cubic NbMnRuIr (F-43m), (111) biaxial strain, ε = -0.5%
functional: r²SCAN
remark: without LO-TO splitting
highest Γ-point phonon frequency: 239 cm^-1

trigonal ordered Ge0.5Sn0.5S1.5Te0.5 (P3m1)
functional: r²SCAN+D3(BJ)
remark: without LO-TO splitting
highest Γ-point phonon frequency: 353 cm^-1

trigonal AuAgBr6 (P312)
functional: LDA
remark: without LO-TO splitting
highest Γ-point phonon frequency: 184 cm^-1

monoclinic BaSnBiTaO6 (Cm)
functional: SevenNet-0 (machine-learned potential)
remark: without LO-TO splitting
highest Γ-point phonon frequency: 720 cm^-1

hexagonal YZrAl6 (P-6m2)
functional: PBEsol
remark: without LO-TO splitting
highest Γ-point phonon frequency: 337 cm^-1

hexagonal ZrTe (zirconium monotelluride) (P-6m2)
functional: HSE06
remark: without LO-TO splitting
highest Γ-point phonon frequency: 212 cm^-1

trigonal Sn2O (P-3m1)
functional: PBEsol
remark: without LO-TO splitting
highest Γ-point phonon frequency: 160 cm^-1

tetragonal ScPt3Al2 (P4/mmm)
functional: PBEsol
remark: without LO-TO splitting
highest Γ-point phonon frequency: 319 cm^-1

tetragonal NbNi6Sn (P4/mmm)
functional: PET-OMat-S (machine-learned potential)
remark: without LO-TO splitting
highest Γ-point phonon frequency: 256 cm^-1

orthorhombic Ba2Hg3Ga (Pmm2), cell parameters taken from Ba2Ag3Ga
functional: PBEsol
remark: without LO-TO splitting
highest Γ-point phonon frequency: 182 cm^-1

AlPS3Se (P1), +1.6% biaxial strain in the (001) plane
functional: r²SCAN
remark: without LO-TO splitting
highest Γ-point phonon frequency: 538 cm^-1

Hg2Zn3Se4Te (R3m), at 8 GPa
functional: PBEsol
remark: without LO-TO splitting
highest Γ-point phonon frequency: 268 cm^-1

AlBP2 (P3m1)
functional: PET-OMat-S (machine-learned potential)
remark: without LO-TO splitting
highest Γ-point phonon frequency: 717 cm^-1

tetragonal AgAlSiS4 (I-4), +1% biaxial strain in (001), no Poisson relaxation
functional: r²SCAN+D4
remark: without LO-TO splitting
highest Γ-point phonon frequency: 524 cm^-1

CaPdAgGa (R3m)
functional: PBEsol
remark: without LO-TO splitting
highest Γ-point phonon frequency: 202 cm^-1

orthorhombic ordered Nb0.25Ta0.75 (Immm), under 8 GPa
functional: PET-OMAD-S (machine-learned potential)
remark: without LO-TO splitting
highest Γ-point phonon frequency: 196 cm^-1

rhombohedral ordered CdS0.25Se0.75 (R3m)
functional: PBEsol
remark: without LO-TO splitting
highest Γ-point phonon frequency: 272 cm^-1

orthorhombic Rb2InBi (Cmcm)
functional: PBEsol
remark: without LO-TO splitting
highest Γ-point phonon frequency: 118 cm^-1

InAlPSb (R3m)
functional: MACE-MPA-0 (machine-learned potential)
remark: without LO-TO splitting
highest Γ-point phonon frequency: 333 cm^-1

triclinic ordered LiIn0.5Al0.5Se0.5S1.5 (P1), (001) biaxial strain, ε = -1.6%
functional: PET-MAD-S 1.6 (machine-learned potential)
remark: without LO-TO splitting
highest Γ-point phonon frequency: 430 cm^-1

monoclinic Pb2O3 (lead sesquioxide) (P21/c), uniaxial strain ∥ [100]: +3%, transverse dimensions constant
functional: r²SCAN
remark: without LO-TO splitting
highest Γ-point phonon frequency: 553 cm^-1

tetragonal TiPt6Pd (P4/mmm), (001) biaxial strain, ε = +1%
functional: EAM (force field)
remark: without LO-TO splitting
highest Γ-point phonon frequency: 243 cm^-1

CuAlTe2 (I-42d), -2.4% biaxial strain in the (001) plane, other dimensions held
functional: PET-OMat-S (machine-learned potential)
remark: without LO-TO splitting
highest Γ-point phonon frequency: 330 cm^-1

rhombohedral ordered Cd0.25Zn0.75S0.25Te0.75 (R3m)
functional: r²SCAN
remark: without LO-TO splitting
highest Γ-point phonon frequency: 256 cm^-1